We ran r²SCAN+rVV10 on the antipolar Pbca phase of ZrO2 with 12.5% Ce substitution on the cation sublattice (coherent with the (111) plane of the polar phase at -2% biaxial strain, in its own most stable orientation, one SQS supercell (Zr28Ce4O64)) and found that its mean Bader net atomic charge on cerium is 2.41 e, its mean Bader net atomic charge on zirconium is 2.69 e and its mean Bader net atomic charge on oxygen is -1.33 e.